GaAs (F-43m) with O on 3.12% of the As sites (6.9×10²⁰ cm⁻³) (periodic array of neutral dopants, at the undoped r2SCAN lattice, no spin-orbit coupling) was studied in LAK on r2SCAN geometries (remark: not checked against measurements; its carriers are neither clearly free nor bound), where its VBM energy of the doped crystal relative to the pristine VBM, after alignment at the host cores equals -0.073 eV, its unfolded spectral weight of the valence band maximum equals 92 % and its atom-projected weight of O at the valence band edge E_V equals 1.1 %.
bulk SiGe (F-43m) in which 3.7% of the germanium sites are occupied by gallium (impurity density 8.7×10²⁰ cm⁻³) (neutral dopants arranged periodically in an ordered alloy, fixed undoped r2SCAN cell, without spin-orbit interaction) was studied in r2SCAN (remark: not checked against measurements), where its VBM energy of the doped crystal relative to the pristine VBM, after alignment at the host cores equals 0.130 eV, its unfolded spectral weight of the valence band maximum equals 95 %, its atom-projected weight of Ga at the valence band edge E_V equals 5.0 %, its conduction-band shift ΔE_c relative to the undoped crystal, aligned at the host cores equals 0.065 eV, its CBM spectral weight equals 99 % and its fraction of the conduction band edge state on gallium equals 1.3 %.
Within LAK on r2SCAN geometries, Si₃Ge:In (P-4m2, [In] = 1.9×10²⁰ cm⁻³, 1.56% of Ge sites) (neutral dopants arranged periodically in an ordered alloy, fixed undoped r2SCAN cell, without spin-orbit interaction) (remark: not checked against measurements) is found to have a VBM energy of the doped crystal relative to the pristine VBM, after alignment at the host cores of 0.087 eV, an unfolded spectral weight of the valence band maximum of 78 %, an atom-projected weight of In at the valence band edge E_V of 4.9 %, a conduction-band shift ΔE_c relative to the undoped crystal, aligned at the host cores of 0.017 eV, a CBM spectral weight of 99 % and a fraction of the conduction band edge state on indium of 0.5 %.
Ge (Fd-3m) with Si on 3.12% of the Ge sites (1.4×10²¹ cm⁻³) (periodic array of neutral dopants, at the undoped r2SCAN lattice, no spin-orbit coupling, conduction band edge taken at L) was studied in LAK on r2SCAN geometries (remark: not checked against measurements), where its VBM energy of the doped crystal relative to the pristine VBM, after alignment at the host cores equals -0.021 eV, its unfolded spectral weight of the valence band maximum equals 100 %, its atom-projected weight of Si at the valence band edge E_V equals 1.9 %, its conduction-band shift ΔE_c relative to the undoped crystal, aligned at the host cores equals 0.007 eV, its CBM spectral weight equals 99 % and its fraction of the conduction band edge state on silicon equals 2.6 %.